DFT results

r2SCAN+rVV10 gives the reaction MoO2(acac)2 → C10H13MoO6* + H* (by C-H scission; MoO2(acac)2 = bis(acetylacetonato)dioxomolybdenum) at a full inhibitor layer of aniline (bound by aniline → C6H6N* + ½ H2; 2.7 per nm²) on clean tungsten (110) surface (1.48 nm² cell) a d<sub>TS</sub>(C–H), reacting atoms of 1.63 Å, a d<sub>TS</sub>(H–W), reacting atoms of 2.21 Å and a d<sub>TS</sub>(C–W), reacting atoms of 3.60 Å. r2SCAN+rVV10 predicts that the reaction Ru(EtCp)2 → C14H17Ru* + H* (by C-H scission; Ru(EtCp)2 = bis(ethylcyclopentadienyl)ruthenium) at a full inhibitor layer of (tert-butyl)(dimethylamino)dimethylsilane (bound by SiMe2(tBu)(NMe2) → SiC8H20N* + ½ H2; 1.9 per nm²) on clean ruthenium (0001) surface (1.57 nm² cell) (remark: an unconfirmed saddle; the inhibitors move aside, over an unknown barrier) has a d<sub>TS</sub>(C–H), reacting atoms of 1.50 Å, a d<sub>TS</sub>(H–Ru), reacting atoms of 2.17 Å and a d<sub>TS</sub>(C–Ru), reacting atoms of 2.40 Å.